Crystal & Symmetry & System & Theory & γ$_{surf}$ [J/m²] \\
\hline
cubic CaZn(110) slab & Pm-3m & 20.4 Å thin film & r2SCAN+rVV10 & 0.8 \\
monoclinic MgY$_{2}$HfO$_{6}$(010) slab & P2$_{1}$/c & 5.7 Å thin film & MACE-MPA-0 (machine-learned potential) & 1.3 \\
orthorhombic Ca$_{3}$Zn(010) slab & Pnma & 9.9 Å thin film & PBEsol & 0.6 \\
MgZn3O4 & I4/mmm & (100) surface, 4.3 Å film & r²SCAN & 0.9 \\